| Compound | System | Method | Remark | CQ(⁶⁹Ga) [MHz] | ∫(ρ↑ − ρ↓) dV over the atom's Voronoi cell [electrons] |
|---|---|---|---|---|---|
| α-gallium nitride | complex of a Mn atom occupying a Ga lattice site and the F interstitial, charge +1, spin 1, about Cs symmetry, nucleus: Ga with 4 N at 1.93 to 2.02 Å, 3.23 Å from the atom with the most spin | DD-PBE0 on HSE06 geometries | may be spin-contaminated | 20.7 | 0.008 |